dissociative (e,2e) reaction of gas-phase HfCl3(OH) leading to neutral HfCl2(OH) and the Cl⁺ ion
functional: ωB97M-V//ωB97X-D3(BJ)
remark: not checked against measurements
thermochemical threshold energy at 0 K: 18.27 eV

gaseous PbF2
functional: PBE0-D3(BJ)
dipole moment: 4.92 D
HOMO energy: -9.09 eV
theoretical HOMO-LUMO gap: 6.26 eV
zero-point energy: 7.4 kJ/mol
standard entropy at 298 K: 292 J/(mol K)
harmonic wavenumber of the strongest infrared band: 524 cm-1

single F atom adsorbed on Cu(111)
functional: RPBE
remark: the same calculation in r2SCAN+rVV10 missed its lab check on barriers
hopping diffusion barrier in the easiest direction: 0.068 eV

the reaction CH3NC(CH3)(O)NCH3* → Me-amd* + O* on Ni(111), Me-amd: N,N'-dimethylacetamidinate
functional: rev-vdW-DF2
remark: not checked against measurements
reaction energy (each species adsorbed separately): -1.27 eV

monolayer MoS2, with one top S in 16 missing, etch step NF3(g) → F (on 2 Mo) + NF2 (near the surface, with no covalent bond to it) (NF3 breaking its N-F bond), 1.40 nm² slab model
functional: r²SCAN+rVV10
F-N distance at the transition state (a bond that the reaction breaks): 1.64 Å
lower bound on the transition state's imaginary frequency: 331 cm-1

the gas-phase dissociative ionization e⁻ + MoCl4(OiPr) → MoCl3(OiPr) + Cl⁺ + 2 e⁻
functional: B2GP-PLYP-D3(BJ)//ωB97X-D3(BJ)
remark: not checked against measurements
thermochemical threshold energy at 0 K: 15.47 eV

the third transition state in the aqueous cleavage of the Ge-O bond of Ge(OH)3-OSiH3 (a cluster model of SiGe's oxide) by HCl, 3 further explicit waters, etchant at 1 mol/L, its parts already together, associative path; at this point: Ge-O breaks
functional: B3LYP-D4/C-PCM
Ge-O distance (bond to the leaving group): 2.389 Å
magnitude of the imaginary frequency: 91 cm-1

the gas-phase ion-pair formation e⁻ + SnH(CF3) → SnH⁺ + CF3⁻ + e⁻
functional: B2GP-PLYP-D3(BJ)//ωB97X-D3(BJ)
remark: not checked against measurements
thermochemical threshold energy at 0 K: 7.93 eV